Calculations on a (01-18)-oriented B4Hf2NZr surface in R-3m with r2SCAN yield a surface energy σ of 2.36 J/m2.
Calculations on the (011) surface of Sr2Fe2O5 in Ima2 with r2SCAN (remark: may be polar) yield a surface energy σ of 1.26 J/m2.
Calculations on a (100)-oriented Al2BiInSb2 surface in P-4m2 with r²SCAN+rVV10 yield a surface energy σ of 0.62 J/m2.
With r2SCAN, we obtain for a (001)-oriented Cu4KSe3 surface in P4/mmm a surface energy σ of 0.33 J/m2.
Calculations on a (101)-oriented AuGaMg4Si surface in P4/mmm with r2SCAN yield a surface energy σ of 0.75 J/m2.
Calculations on a (10-1)-oriented Bi3I6Te2Tl surface in P-1 with r²SCAN+rVV10 yield a surface energy σ of 0.17 J/m2.
With PBEsol, we obtain for a (01-12)-oriented HfOsPdSb2Zr surface in R3m (remark: may be polar) a surface energy σ of 1.73 J/m2.
Calculations on a (11-20)-oriented Co2Ga3Li surface in P-3m1 with r2SCAN yield a surface energy σ of 1.14 J/m2.
With r²SCAN+rVV10, we obtain for a (01-12)-oriented GeHgTe surface in P3m1 a surface energy σ of 0.37 J/m2.
Calculations on the (105) surface of Ti2WB4 in Imm2 with r2SCAN yield a surface energy σ of 3.44 J/m2.
Calculations on a (102)-oriented BeCa2F4H2 surface in I-42m with r²SCAN+rVV10 (remark: perhaps lowered by a distortion) yield a surface energy σ of 0.82 J/m2.
Calculations on the (010) surface of CsNbB2O6 in Pmn21 with r2SCAN yield a surface energy σ of 0.38 J/m2.
With r2SCAN, we obtain for a (111)-oriented Al2Ge3Os3 surface in P-4n2 a surface energy σ of 2.17 J/m2.
Calculations on a (111)-oriented CsHfKMoN4 surface in P2_13 with r2SCAN (remark: may be polar) yield a surface energy σ of 1.13 J/m2.
With LDA, we obtain for a (10-12)-oriented MoU2 surface in P6/mmm a surface energy σ of 2.62 J/m2.
With r²SCAN+rVV10, we obtain for a (100)-oriented AgGaGeSe4 surface in I-4 a surface energy σ of 0.72 J/m2.
Calculations on a (01-12)-oriented As2CaFe2 surface in P-3m1 with r2SCAN yield a surface energy σ of 0.78 J/m2.
Calculations on a (100)-oriented Ba3Bi4O12 surface in Im-3m with r²SCAN+rVV10 yield a surface energy σ of 0.89 J/m2.
Calculations on a (101)-oriented ordered MgSn0.5Ge0.5Sb2 surface in I-4 with r2SCAN yield a surface energy σ of 0.52 J/m2.
With r²SCAN+rVV10, we obtain for the (010) surface of Cs3TaTe4 in Pnma a surface energy σ of 0.22 J/m2.
Calculations on a (103)-oriented NiO4Zn2 surface in P4_122 (spin-restricted) with r²SCAN+U (remark: may be polar) yield a surface energy σ of 1.55 J/m2.
Calculations on the (0001) surface of NiTi(BO3)2 in R-3 with r²SCAN+U yield a surface energy σ of 1.06 J/m2.
Calculations on a (0001)-oriented GeNi3Te2 surface in P6_3/mmc (spin-restricted) with r²SCAN+rVV10 yield a surface energy σ of 0.24 J/m2.
Calculations on a (001)-oriented S2Si surface in P4_2/nmc with r²SCAN+rVV10 yield a surface energy σ of 0.15 J/m2.